At the DD-r²SCAN level, Be on Si's site next to Cl on C's site in 4H-SiC (P63mc) (in its lowest form at each charge) (remark: not checked against measurements) shows a defect relaxation volume for q = 0 of 8.2 Å³, a rate of change of formation energy with (001) in-plane biaxial tensile strain at charge 0 of -228 meV/%, a minimum ∂E$_{form}$/∂ε over orientations, uniaxial tension along [100] with lateral relaxation, charge state 0 of -100 meV/% and a highest slope of formation energy vs. tensile strain among defect orientations, uniaxial stress along [100], charge 0 of -76 meV/%.
According to DD-r²SCAN, a C-for-N substitution adjacent to a C-for-N substitution in cubic BN (lowest-energy configuration for each charge state) (remark: not checked against measurements) has a defect relaxation volume for q = 0 of 3.6 Å³, a (dE_f/dε_∥)_min over orientations, (001) biaxial strain, tension positive, q = 0 of -234 meV/%, a maximum dE_f/dε over defect orientations for biaxial tensile strain in the (001) plane, charge state 0 of 37 meV/%, a minimum ∂E$_{form}$/∂ε over orientations, uniaxial tension along [110] with lateral relaxation, charge state 0 of -118 meV/% and a highest slope of formation energy vs. tensile strain among defect orientations, uniaxial stress along [110], charge 0 of 142 meV/%.
At the HSE06 hybrid DFT level, Y on Zr's site next to a vacancy of O in monoclinic ZrO2 (P21/c) (in its lowest form at each charge) (remark: not checked against measurements) shows a defect relaxation volume for q = 0 of 3.8 Å³.
At the RPBE level, Li at a substitutional site in body-centered cubic Nb (remark: the same calculation in PBEsol missed its lab check) shows a V$_{rel}$ of -2.5 Å³, a slope of the defect formation energy versus biaxial strain in the (110) plane (tensile positive) of 13 meV/% and a ∂E$_{form}$/∂ε for [100] uniaxial loading with free lateral relaxation, tensile strain positive of 7 meV/%.
At the r2SCAN meta-GGA level, a Re-for-Mg substitution in MgO (Fm-3m, #225) (lowest-energy configuration for each charge state) (remark: not checked against measurements) shows a relaxation volume of the defect with charge +2, electron chemical potential at the VBM of 6.3 Å³ and a ΔV$_{rel}$ (q = +2, E$_{F}$ = E$_{C}$) of 26.0 Å³.
According to r2SCAN meta-GGA, C on P's site next to C on P's site in zinc-blende InP (F-43m) (in its lowest form at each charge) has a relaxation volume of the defect with charge +2, electron chemical potential at the VBM of -5.0 Å³, a ΔV$_{rel}$ (q = +2, E$_{F}$ = E$_{C}$) of 22.4 Å³, a strain derivative of the defect formation energy, dE_f/dε, for biaxial tension in the (001) plane, q = +2, E$_{F}$ at the VBM of 19 meV/%, a strain derivative of the defect formation energy for uniaxial stress along [110] (tensile strain positive), charge state +2, E$_{F}$ at the VBM, minimum over defect orientations of -5 meV/% and a max ∂E$_{form}$/∂ε for [110] uniaxial stress, tension positive, maximum taken over orientations, charge state q = +2, ε$_{F}$ = VBM of 25 meV/%.
At the r2SCAN meta-GGA level, Co at an interstitial site in sinoite (Si$_{2}$N$_{2}$O) (ground-state configuration along the migration path) (remark: a rival form or path lies close; not checked against measurements) shows a defect relaxation volume for q = 0 of -3.1 Å³.
According to DD-r²SCAN, Zr on Si's site next to interstitial O in alpha-quartz SiO2 (P3221) (in its lowest form at each charge) (remark: not checked against measurements) has a defect relaxation volume for q = 0 of 31.9 Å³, a rate of change of formation energy with (001) in-plane biaxial tensile strain at charge 0 of -110 meV/%, a minimum ∂E$_{form}$/∂ε over orientations, uniaxial tension along [100] with lateral relaxation, charge state 0 of -70 meV/% and a highest slope of formation energy vs. tensile strain among defect orientations, uniaxial stress along [100], charge 0 of -22 meV/%.
At the DD-r²SCAN level, a S-for-N substitution adjacent to a Ga vacancy defect in wurtzite GaN (P6$_{3}$mc, #186) (lowest-energy configuration for each charge state) (remark: not checked against measurements) shows a defect relaxation volume for q = 0 of 9.2 Å³, a rate of change of formation energy with (001) in-plane biaxial tensile strain at charge 0 of -172 meV/%, a minimum ∂E$_{form}$/∂ε over orientations, uniaxial tension along [100] with lateral relaxation, charge state 0 of -73 meV/% and a highest slope of formation energy vs. tensile strain among defect orientations, uniaxial stress along [100], charge 0 of -29 meV/%.
According to HSE06 hybrid DFT, F at an interstitial site in zincblende CdTe (F-43m, #216) (ground-state configuration along the migration path) (remark: not checked against measurements) has a relaxation volume of the defect with charge -1, electron chemical potential at the VBM of -1.4 Å³ and a ΔV$_{rel}$ (q = -1, E$_{F}$ = E$_{C}$) of -15.2 Å³.
According to RPBE, Sn at a substitutional site in fcc Co (remark: this method missed its lab check) has a V$_{rel}$ of 9.0 Å³, a slope of the defect formation energy versus biaxial strain in the (111) plane (tensile positive) of -154 meV/% and a ∂E$_{form}$/∂ε for [100] uniaxial loading with free lateral relaxation, tensile strain positive of -29 meV/%.
According to DD-r²SCAN, an Al-for-Hf substitution adjacent to a Sn-for-Hf substitution in monoclinic HfO$_{2}$ (P2$_{1}$/c, #14) (lowest-energy configuration for each charge state) (remark: not checked against measurements) has a relaxation volume of the defect with charge -1, electron chemical potential at the VBM of -2.6 Å³, a ΔV$_{rel}$ (q = -1, E$_{F}$ = E$_{C}$) of -3.8 Å³, a strain derivative of the defect formation energy, dE_f/dε, for biaxial tension in the (001) plane, q = -1, E$_{F}$ at the VBM of 208 meV/% and a dE^f/dε under [100] uniaxial tension, charge state -1, E$_{F}$ = E$_{V}$ of -18 meV/%.
According to r2SCAN meta-GGA, a C-for-O substitution adjacent to a Cl-for-O substitution in corundum (Al$_{2}$O$_{3}$) (lowest-energy configuration for each charge state) (remark: not checked against measurements) has a relaxation volume of the defect with charge +1, electron chemical potential at the VBM of 16.5 Å³, a ΔV$_{rel}$ (q = +1, E$_{F}$ = E$_{C}$) of 24.4 Å³, a strain derivative of the defect formation energy, dE_f/dε, for biaxial tension in the (001) plane, q = +1, E$_{F}$ at the VBM of -378 meV/%, a strain derivative of the defect formation energy for uniaxial stress along [100] (tensile strain positive), charge state +1, E$_{F}$ at the VBM, minimum over defect orientations of -150 meV/% and a max ∂E$_{form}$/∂ε for [100] uniaxial stress, tension positive, maximum taken over orientations, charge state q = +1, ε$_{F}$ = VBM of -108 meV/%.
At the HSE06 hybrid DFT level, a F-for-O substitution adjacent to a Sc-for-Hf substitution in ZrHfO$_{4}$ (Pc, #7) (ordered alloy, lowest-energy configuration for each charge state) (remark: not checked against measurements) shows a relaxation volume of the defect with charge -1, electron chemical potential at the VBM of 3.0 Å³ and a ΔV$_{rel}$ (q = -1, E$_{F}$ = E$_{C}$) of 1.2 Å³.
According to HSE06 hybrid DFT, a Zr-for-Ga substitution in 3C-GaP (lowest-energy configuration for each charge state) (remark: not checked against measurements) has a relaxation volume of the defect with charge +1, electron chemical potential at the VBM of 13.7 Å³, a ΔV$_{rel}$ (q = +1, E$_{F}$ = E$_{C}$) of 10.5 Å³, a strain derivative of the defect formation energy, dE_f/dε, for biaxial tension in the (001) plane, q = +1, E$_{F}$ at the VBM of -86 meV/% and a dE^f/dε under [110] uniaxial tension, charge state +1, E$_{F}$ = E$_{V}$ of -42 meV/%.
At the r2SCAN meta-GGA level, a Fe-for-Si substitution in zincblende SiGe (ordered alloy, lowest-energy configuration for each charge state) (remark: not checked against measurements) shows a relaxation volume of the defect with charge -1, electron chemical potential at the VBM of 2.8 Å³, a ΔV$_{rel}$ (q = -1, E$_{F}$ = E$_{C}$) of 5.6 Å³, a strain derivative of the defect formation energy, dE_f/dε, for biaxial tension in the (001) plane, q = -1, E$_{F}$ at the VBM of -19 meV/% and a dE^f/dε under [110] uniaxial tension, charge state -1, E$_{F}$ = E$_{V}$ of -9 meV/%.
According to DFT (PBEsol), a S-for-O substitution adjacent to an O vacancy defect in hexagonal La$_{2}$O$_{3}$ (P-3m1, #164) (ground-state configuration along the migration path) (remark: not checked against measurements) has a relaxation volume of the defect with charge +2, electron chemical potential at the VBM of 21.0 Å³ and a ΔV$_{rel}$ (q = +2, E$_{F}$ = E$_{C}$) of 21.7 Å³.
At the HSE06 hybrid DFT level, Li on Be's site next to interstitial H in wurtzite BeO (P63mc) (in its lowest form at each charge) (remark: not checked against measurements) shows a defect relaxation volume for q = 0 of 6.9 Å³, a rate of change of formation energy with (001) in-plane biaxial tensile strain at charge 0 of -183 meV/%, a minimum ∂E$_{form}$/∂ε over orientations, uniaxial tension along [100] with lateral relaxation, charge state 0 of -73 meV/% and a highest slope of formation energy vs. tensile strain among defect orientations, uniaxial stress along [100], charge 0 of -66 meV/%.
At the r2SCAN meta-GGA level, a Ca-for-Al substitution adjacent to a Ti-for-Al substitution in w-AlN (lowest-energy configuration for each charge state) (remark: not checked against measurements) shows a relaxation volume of the defect with charge +1, electron chemical potential at the VBM of 14.8 Å³, a ΔV$_{rel}$ (q = +1, E$_{F}$ = E$_{C}$) of 21.6 Å³, a strain derivative of the defect formation energy, dE_f/dε, for biaxial tension in the (001) plane, q = +1, E$_{F}$ at the VBM of -257 meV/%, a strain derivative of the defect formation energy for uniaxial stress along [100] (tensile strain positive), charge state +1, E$_{F}$ at the VBM, minimum over defect orientations of -107 meV/% and a max ∂E$_{form}$/∂ε for [100] uniaxial stress, tension positive, maximum taken over orientations, charge state q = +1, ε$_{F}$ = VBM of -84 meV/%.
According to HSE06 hybrid DFT, Au at an interstitial site in anatase (TiO$_{2}$) (ground-state configuration along the migration path) (remark: not checked against measurements) has a relaxation volume of the defect with charge +3, electron chemical potential at the VBM of 14.7 Å³ and a ΔV$_{rel}$ (q = +3, E$_{F}$ = E$_{C}$) of 14.1 Å³.
According to DFT (PBEsol), Br at an interstitial site in quartz-type GeO$_{2}$ (ground-state configuration along the migration path) (remark: a rival form or path lies close; not checked against measurements) has a relaxation volume of the defect with charge -1, electron chemical potential at the VBM of 42.2 Å³ and a ΔV$_{rel}$ (q = -1, E$_{F}$ = E$_{C}$) of 37.2 Å³.
According to r2SCAN meta-GGA, a F-for-O substitution adjacent to a Zn-for-In substitution in bixbyite In$_{2}$O$_{3}$ (lowest-energy configuration for each charge state) (remark: not checked against measurements) has a relaxation volume of the defect with charge +1, electron chemical potential at the VBM of -3.4 Å³ and a ΔV$_{rel}$ (q = +1, E$_{F}$ = E$_{C}$) of 2.0 Å³.
According to DD-r²SCAN, an In-for-Sn substitution adjacent to a Nb-for-Sn substitution in rutile SnO$_{2}$ (lowest-energy configuration for each charge state) (remark: not checked against measurements) has a relaxation volume of the defect with charge +1, electron chemical potential at the VBM of 3.3 Å³ and a ΔV$_{rel}$ (q = +1, E$_{F}$ = E$_{C}$) of 11.9 Å³.
According to r2SCAN meta-GGA, Cl diffusing interstitially in TaN (P-6m2, #187) (Cl substitutional on a N site by kick-out in the ground state, highest saddle of [001] migration, Cl coordinated by 3 N + 6 Ta) (remark: rough, from a coarse k-mesh) has a V$_{rel}$ of 19.1 Å³.